Simulation summary

crystal; symmetry; case; method; remark; result
rhombohedral yttrium molybdenum oxide (Y6MoO12); R-3, #148; C_O defect, site (0.03, 0.22, 0.4), multiplicity 18, Wyckoff letter f; r²SCAN with HSE06 band edges; further charges may be stable; "zero-phonon line energy E_ZPL for capture of a hole by the defect with charge +3 2.38 eV; lattice reorganization energy λ (h⁺ capture, initial q = +3) 0.77 eV; mean phonon energy Eph for capture of a hole by the +3 charge state 72 meV; lower limit of the Huang-Rhys parameter for hole capture at q = +3 10.7; ΔEb (classical, nonradiative hole capture, q = +3) 0.83 eV; free-to-bound emission peak (radiative hole capture, initial q = +3) 1.60 eV"
monoclinic calcium monoaluminate; P21/m, #11; V_O defect, crystallographic site 2e, x/a = 0.64, y/b = 0.25, z/c = 0.07; r²SCAN with HSE06 band edges; further charges may be stable; "zero-phonon line energy E_ZPL for capture of a hole by the defect with charge +1 3.59 eV; lattice reorganization energy λ (h⁺ capture, initial q = +1) 1.59 eV; mean phonon energy Eph for capture of a hole by the +1 charge state 73 meV; lower limit of the Huang-Rhys parameter for hole capture at q = +1 21.7; ΔEb (classical, nonradiative hole capture, q = +1) 0.64 eV; free-to-bound emission peak (radiative hole capture, initial q = +1) 2.01 eV"
HP-clinoenstatite magnesium metasilicate; -; V_Si defect; r²SCAN with HSE06 band edges; -; "ZPL of the conduction-band-to-defect transition (initial charge state 0) 3.99 eV; E_rel (e⁻ capture at q = 0) 3.62 eV; average vibrational quantum for electron capture by a centre of charge 0 73 meV; lower-bound Huang-Rhys factor for capture of an electron by the defect with charge 0 49.3; classical activation energy for non-radiative electron capture by a centre of charge 0 0.01 eV"
monoclinic rubidium thorium molybdenum oxide (Rb4ThMo4O16); C2/c, #15; H_i defect; r²SCAN with HSE06 band edges; -; "zero-phonon line energy E_ZPL for capture of a hole by the defect with charge 0 3.33 eV; lattice reorganization energy λ (h⁺ capture, initial q = 0) 1.20 eV; mean phonon energy Eph for capture of a hole by the 0 charge state 90 meV; ΔEb (classical, nonradiative hole capture, q = 0) 0.94 eV; free-to-bound emission peak (radiative hole capture, initial q = 0) 2.13 eV; PL FWHM (300 K, hole capture, initial charge 0) 0.80 eV"